When interstitial oxygen in amorphous InGaZnO4 (at a site where it rests at charge 0 as a peroxide ion, with O bonded to In at 2.24 Å, In at 2.25 Å, In at 2.30 Å, and O bonded to Ga at 2.09 Å, Ga at 2.32 Å) is calculated with r2SCAN (remark: a learned potential made the glass; not checked against measurements, and a related check on crystals missed; the RPA puts such levels lower in energy; one site in one model), the transition level below conduction band (0/-2) is 0.81 eV.